| compound | space group | functional | remark | result |
|---|---|---|---|---|
| Na2MgPb | P63/mmc | r²SCAN+SOC | The undoped crystal's own electrons and holes change the coefficient by 10 μV/K or more up to 10²⁰ per cm³ at 300 K, up to 10²⁰ at 600 K and up to 10²⁰ at 900 K, and the second set's often at heavier doping and lower temperature too. Those values, of which some even have their sign reversed, hang on the overlap, and on giving electrons and holes the same relaxation time. r2SCAN can close a real gap. HSE06 gives these bands no gap | undoped Seebeck coefficient with scattering by density of states (300 K) 2 μV/K; undoped Seebeck coefficient with scattering by density of states (600 K) 1 μV/K |
| La2Zr2O5Se2 | I4/mmm | r²SCAN+SOC | - | undoped Seebeck coefficient with scattering by density of states (900 K) 451 μV/K |
| RhSi3P3 | P21, no. 4 | HSE06+SOC | - | undoped Seebeck coefficient with scattering by density of states (900 K) 3 μV/K |
| CaPtGe2 | Immm, no. 71 | HSE06+SOC | - | undoped Seebeck coefficient with scattering by density of states (300 K) -6 μV/K; undoped Seebeck coefficient with scattering by density of states (600 K) -11 μV/K |
| FePS | P21/c, no. 14 | HSE06+SOC | - | undoped Seebeck coefficient with scattering by density of states (600 K) 843 μV/K; undoped Seebeck coefficient with scattering by density of states (900 K) 501 μV/K |
| marcasite FeTe2 | Pnnm | HSE06+SOC | - | undoped Seebeck coefficient with scattering by density of states (600 K) 904 μV/K; undoped Seebeck coefficient with scattering by density of states (900 K) 610 μV/K |
| Ba2Sb2O2Se3 | C2/m | HSE06+SOC | - | undoped Seebeck coefficient with scattering by density of states (900 K) 85 μV/K |
| MgAl2Se4 | R-3m, no. 166 | HSE06+SOC | - | undoped Seebeck coefficient with scattering by density of states (900 K) -1085 μV/K |
| FeAs4 | C2/m, no. 12 | HSE06+SOC | - | undoped Seebeck coefficient with scattering by density of states (300 K) -133 μV/K; undoped Seebeck coefficient with scattering by density of states (600 K) 171 μV/K; undoped Seebeck coefficient with scattering by density of states (900 K) 189 μV/K |
| SnI2 | C2/m, no. 12 | HSE06+SOC | - | undoped Seebeck coefficient with scattering by density of states (900 K) -852 μV/K |
| Ca3AsP | P21/c | r²SCAN+SOC | The undoped crystal's own electrons and holes change the coefficient by 10 μV/K or more up to 10¹⁸ per cm³ at 900 K, and the second set's often at heavier doping and lower temperature too. Those values hang on the gap, and on giving electrons and holes the same relaxation time. r2SCAN usually makes a gap too narrow. HSE06 gives these bands a gap of 1.48 eV | undoped Seebeck coefficient with scattering by density of states (900 K) -38 μV/K |
| ordered W0.5Mo0.5S2 | P-6m2, no. 187 | HSE06+SOC | - | undoped Seebeck coefficient with scattering by density of states (600 K) 582 μV/K; undoped Seebeck coefficient with scattering by density of states (900 K) 435 μV/K |
| Nb4AlC3 MAX phase | - | r²SCAN+SOC | The undoped crystal's own electrons and holes change the coefficient by 10 μV/K or more up to 10²¹ per cm³ at 300 K, up to 10²¹ at 600 K and up to 10²¹ at 900 K, and the second set's often at heavier doping and lower temperature too. Those values, of which some even have their sign reversed, hang on the overlap, and on giving electrons and holes the same relaxation time. r2SCAN can close a real gap. HSE06 gives these bands no gap | undoped Seebeck coefficient with scattering by density of states (300 K) 1 μV/K; undoped Seebeck coefficient with scattering by density of states (600 K) -4 μV/K; undoped Seebeck coefficient with scattering by density of states (900 K) -7 μV/K |
| monoclinic Ag3VO4 | - | HSE06+SOC | - | undoped Seebeck coefficient with scattering by density of states (900 K) -570 μV/K |
| Zr2N2Se | P63/mmc | HSE06+SOC | - | undoped Seebeck coefficient with scattering by density of states (600 K) -362 μV/K; undoped Seebeck coefficient with scattering by density of states (900 K) -330 μV/K |
| InSb3S6 | P21/m, no. 11 | r²SCAN+SOC | The undoped crystal's own electrons and holes change the coefficient by 10 μV/K or more up to 10¹⁸ per cm³ at 900 K, and the second set's often at heavier doping and lower temperature too. Those values hang on the gap, and on giving electrons and holes the same relaxation time. r2SCAN usually makes a gap too narrow. HSE06 gives these bands a gap of 1.73 eV | undoped Seebeck coefficient with scattering by density of states (600 K) -958 μV/K |